- Al3 In1 N8 Si2 Zn2 (C2): SG4 energy of mixing from ZnAl2SiN4 and ZnIn2SiN4 in the I-42m structure 13.96 meV/atom
- Al1 In1 N4 Si1 Zn1 (I-4): DFT-PBEsol (remark: doubtful: it relaxed to a cell whose proportions differ from the given one's by over 8%) energy of mixing from ZnAl2SiN4 and ZnIn2SiN4 in the I-42m structure -3.908 meV/atom